{"compound": "Mg_4 cluster on α-cristobalite SiO2(101) functionalized with F at 4.9 per nm²", "system": "unreacted with the surface", "method": "PBEsol", "remark": "the same calculation in r2SCAN+rVV10 missed its lab check; the flat form may be barely stable, or a saddle; the flat form isn't level", "energy of the heaped or upright form less the flat-lying form [eV]": -0.82}